Ba₃In₂NpO₉ (space group P3̄m1, trigonal); r2SCAN; E above hull: 0.0 meV/atom; E_coh per atom: 5.50 eV atom⁻¹; crystal density: 7.37 g/cc; ΔEf with SOC: -2.797 eV atom⁻¹
CrPd9Cu2 (space group P4/mmm); r2SCAN; Cr 3d partial density of states at the Fermi level per eV per Cr atom: 1.37; Pd 4d partial density of states at the Fermi level per eV per Pd atom: 1.32; Cu 3d partial density of states at the Fermi level per eV per Cu atom: 0.20
Sc6IrSe2 (space group P-62m); r2SCAN; Sc–Ir nearest-neighbor distance: 2.65 Å; Sc–Se nearest-neighbor distance: 2.84 Å
LaCuSnSe3 (space group Pnma), 119Sn Mössbauer spectrum; r2SCAN; Sn Mössbauer isomer shift with respect to CaSnO₃ or SnO₂: 3.69 mm/s; QS(Sn): -0.63 mm/s; EFG Vzz (Sn): 6.90 ×10²¹ V/m²; electric field gradient asymmetry η at the tin nucleus: 0.80